First-principles data

| formula | symmetry | system | theory | result |
|---|---|---|---|---|
| face-centered cubic cobalt | - | - | PBEsol+DMFT | maximum PM-phase persistent d-shell moment 0.735 μB; maximum equal-time d-shell moment 1.613 μB |
| niobium nickel phosphide NbNi4P2 | No. 136 | - | PBEsol+DMFT | maximum PM-phase persistent d-shell moment 0.128 μB; maximum equal-time d-shell moment 1.745 μB; quasiparticle mass renormalization 1.281 |
| CoGaSn intermetallic | No. 216 | Al substitutional on Ga (Al_{Ga}), sublattice concentration 1/8 | PBEsol+DMFT | maximum PM-phase persistent d-shell moment 0.158 μB; maximum equal-time d-shell moment 1.344 μB |
| CoPt2Pd intermetallic | No. 166 | (11-20) slab, 4.1 Å thin film | PBEsol+DMFT | maximum PM-phase persistent d-shell moment 1.810 μB; maximum equal-time d-shell moment 2.025 μB |
| MnBSi | No. 11 | - | PBEsol+DMFT | maximum PM-phase persistent d-shell moment 0.150 μB; maximum equal-time d-shell moment 1.835 μB; quasiparticle mass renormalization 1.278 |
| ZrTiNb2N4 | P3m1 | - | PBEsol+DMFT | maximum PM-phase persistent d-shell moment 0.112 μB; maximum equal-time d-shell moment 1.573 μB |
| tin titanium oxide Sn2TiO4 | No. 135 | Ta substitutional on Ti (Ta_{Ti}), sublattice concentration 1/4 | PBEsol+DMFT | maximum PM-phase persistent d-shell moment 0.861 μB; maximum equal-time d-shell moment 1.382 μB |
| iron palladium oxide FePd2O6 | - | Pt substitutional on Pd (Pt_{Pd}) in a sheet, sublattice concentration 1/8 | PBEsol+DMFT | maximum PM-phase persistent d-shell moment 4.123 μB; maximum equal-time d-shell moment 4.215 μB |
| Ta2CrMn3 intermetallic | No. 166 | Zn substitutional on Mn (Zn_{Mn}), Zn doping level: 16.7% | PBEsol+DMFT | maximum PM-phase persistent d-shell moment 1.019 μB; maximum equal-time d-shell moment 2.242 μB |
| Fe5Pt2PdNi2 intermetallic | No. 99 | - | PBEsol+DMFT | maximum PM-phase persistent d-shell moment 2.675 μB; maximum equal-time d-shell moment 2.862 μB |
| FeCo3Pt intermetallic | No. 11 | - | PBEsol+DMFT | maximum PM-phase persistent d-shell moment 2.391 μB; maximum equal-time d-shell moment 2.698 μB |
| ordered Mo0.5W0.5Te2 | No. 31 | - | PBEsol+DMFT | maximum PM-phase persistent d-shell moment 0.033 μB; maximum equal-time d-shell moment 1.737 μB; quasiparticle mass renormalization 1.028 |